Computed values

Ir7Sn (space group #225) by HSE03 → calculated energy gap 0.0 eV
AgNi2Pt4 (space group #44) by r2SCAN → calculated energy gap 0.0 eV